Task: estimate the r2SCAN result for sulvanite Cu3NbS4 (P-43m).
Answer: avg. Bader charge (Cu) 0.49 e, avg. Bader charge (Nb) 1.72 e and avg. Bader charge (S) -0.79 e

Q: What does r2SCAN give for Ni2 Sn1 Te1 (#187)?
A: The ε2^inter(0.5 eV) is 32, the ε2^inter(0.75 eV) is 36, the ε2^inter(1 eV) is 37, the ε2^inter(1.25 eV) is 29, the ε2^inter(1.5 eV) is 21 and the ε2^inter(2 eV) is 16.